Calculated properties

Formula	System	Method	Remark	Result
freestanding (100)-oriented Hf0.5Zr0.5O2 thin film 6 cation layers thick, cut from the ferroelectric orthorhombic Pca2_1 phase	polar axis [001], Hf planes alternating with Zr planes, O → 2 F substitution at a coverage of 2 per 26 Å² on each surface	r2SCAN+rVV10	not checked against measurements	Δd_1,2/d_bulk (cation layers counted from the positive-polarization face) 0.8 %; Δd_2,3/d_bulk (cation layers counted from the positive-polarization face) 0.0 %; Δd_3,4/d_bulk (cation layers counted from the positive-polarization face) 0.0 %; Δd_4,5/d_bulk (cation layers counted from the positive-polarization face) 0.0 %; Δd_5,6/d_bulk (cation layers counted from the positive-polarization face) 1.1 %
unsupported 6-cation-layer HfO2 (100) slab cleaved from the antipolar Pbca phase	orientation given for a 10.0 × 5.2 × 5.0 Å bulk cell, excess oxygen bound as peroxide, 1 O per 26 Å² cell on each surface	r2SCAN+rVV10	not checked against measurements	interlayer relaxation between cation layers 1 and 2 relative to the bulk (numbered from the surface, averaged over both faces) 10.9 %; interlayer relaxation between cation layers 2 and 3 relative to the bulk (numbered from the surface, averaged over both faces) -0.3 %; interlayer relaxation between cation layers 3 and 4 relative to the bulk (numbered from the surface, averaged over both faces) 0.4 %